DFT results

At the DFT-PBEsol level, the (11-20) surface of HfTiC (R3m) (7.9 Å film) shows a density of states within about 0.2 eV of the Fermi energy of 0.889 states/eV per atom.